Computed values

Compound & System & Functional & Remark & E$_{ads}$ of the molecule (negative = bound) [eV] \\
\hline
methylated amorphous SiO2 (a model of SiOCH), with 2.8 Si-CH3 and 1.4 OH per nm² & butanal adsorbed, 1.45 nm² cell & r2SCAN+rVV10 & not checked against measurements; one patch of a glass that a learned potential made; the slab may have a lower form & -0.84 \\
bare Ru(0001) & bis(ethylcyclopentadienyl)ruthenium adsorbed on a full inhibitor layer of aniline (bound by aniline → C6H6N* + ½ H2; 1.9 per nm²), less one molecule per cell,, 1.57 nm² cell & rev-vdW-DF2//r2SCAN+rVV10 & not checked against measurements & -1.62 \\
amorphous Si$_{3}$N$_{4}$ film surface with NH$_{2}$ and NH site densities of 4.3 and 4.3 nm⁻², respectively & hexanethiol adsorbed, supercell area of 1.16 nm² & r2SCAN+rVV10 & not checked against measurements; one patch of a glass that a learned potential made; the slab has a lower form & -0.86 \\
bare W(110) & butanoic acid adsorbed, 1.13 nm² cell & r2SCAN+rVV10 & the adsorbed molecule has a nearly broken bond & -2.26 \\